formula	symmetry	functional	result
InTiS2	P3m1, #156	r²SCAN+rVV10	unscreened intraband plasma energy 4.37 eV; minimum unscreened plasma energy over polarizations 1.91 eV; energy of the lowest plasmon mode 7.89 eV; Q_LSP (−ε′/ε″) at 633 nm 0.17; total solar absorptance of an opaque surface 47 %; daylight transmission at 10 nm thickness 42 %
ZrTi3Pd12	P4/mmm, #123	r2SCAN	position of the reflectivity dip 460 nm; minimum reflectance of the dip 57 %
Ag2ScAlSe4	Pmn21, #31	r²SCAN with spin–orbit coupling	spin-orbit-induced spin splitting in the valence band 5 meV; conduction-band spin splitting 0.00 meV
Mg2MoGa3	Cmcm	r2SCAN	CIELAB lightness L* 74; color coordinate a* -2; CIELAB b* 1; C*ab 2
Ba2Sr2Fe4O11	Cmmm, #65	r²SCAN+U	highest spin moment in any atom-centred sphere 3.72 μB
Ca3Ag8In	R3m, #160	r2SCAN	mean atomic volume 21.3 Å³/atom
perovskite rubidium cobalt fluoride	-	r²SCAN+U	11 component of the elastic stiffness tensor in Voigt notation 140 GPa; 12 component of the elastic stiffness tensor in Voigt notation 51.8 GPa; 44 component of the elastic stiffness tensor in Voigt notation 39.7 GPa
La3GaO	C2/m	r²SCAN+rVV10	formation energy from the elements -1.48 eV per atom
Ba3B6O11(OH)2	Pc, #7	r2SCAN	dE_g/dP 64.2 meV/GPa; calculated band gap volume deformation potential -5.00 eV; calculated direct-gap volume deformation potential aV -5.00 eV; hydrostatic bulk modulus 77.8 GPa
Pr2Zn5Sn	Cmcm, #63	r2SCAN	44 component of the elastic stiffness tensor in Voigt notation 34.6 GPa; 55 component of the elastic stiffness tensor in Voigt notation 58.9 GPa; 66 component of the elastic stiffness tensor in Voigt notation 44.5 GPa
Ba3Hf2Se7	I4/mmm, #139	r²SCAN+rVV10	in-plane (ab) hole effective mass 1.2 m0; c-axis hole mass mh,c 0.54 m0
MnRhAl2	P4/mmm, #123	r2SCAN	Vzz at the Al nucleus 0.41 ×10²¹ V/m²; EFG asymmetry parameter η at the Al site 0.80; magnitude of the Al quadrupole coupling constant 1.46 MHz; highest Al NQR frequency 0.398 MHz
Ta2CoAs	Amm2, #38	r2SCAN	product of resistivity and electron mean free path along the least favourable axis 28.9 ×10⁻¹⁶ Ω m²
MgCoO(PO4)	P-1, #2	r²SCAN+U	11 component of the elastic stiffness tensor in Voigt notation 243 GPa; 12 component of the elastic stiffness tensor in Voigt notation 85.3 GPa; 13 component of the elastic stiffness tensor in Voigt notation 83.8 GPa; 22 component of the elastic stiffness tensor in Voigt notation 188 GPa; 23 component of the elastic stiffness tensor in Voigt notation 91.5 GPa; 33 component of the elastic stiffness tensor in Voigt notation 234 GPa
Sc2Co3Sn	P63/mmc, #194	r2SCAN	Sc magnetic moment -0.35 μB; Co magnetic moment 1.71 μB
C3H6K2N10O4	P-1, #2	r²SCAN+rVV10	electron effective mass for density of states calculations 22 m0; Nc at room temperature 2.6e+21 per cm³; energy difference between the first and second conduction bands 0.09 eV; hole eff. mass 9.6 m0; hole DOS mass mdh 8.8 m0; effective density of states in the valence band at room temperature 6.5e+20 per cm³